DFT results

Compound & Symmetry & Case & Theory & Remark & Result \\
\hline
C & Fd-3m & in biaxial tension in (111), equal strains in the plane, free along its normal & DFT (r2SCAN) & - & energy relative to the unstrained crystal at 0.8% in-plane biaxial strain 2.7 meV atom⁻¹; energy relative to the unstrained crystal at 2% in-plane biaxial strain 17.0 meV atom⁻¹; energy relative to the unstrained crystal at 4% in-plane biaxial strain 65.2 meV atom⁻¹; energy relative to the unstrained crystal at 6% in-plane biaxial strain 139.7 meV atom⁻¹; energy relative to the unstrained crystal at 8% in-plane biaxial strain 236.4 meV atom⁻¹; energy relative to the unstrained crystal at 10% in-plane biaxial strain 351.3 meV atom⁻¹ \\
the gas-phase dissociative electron attachment e⁻ + GeMeBr2 → GeMeBr⁻ + Br & - & - & PBE0-D3(BJ)//ωB97X-D3(BJ) & not checked against measurements & thermochemical reaction threshold ΔE(0 K) 1.04 eV \\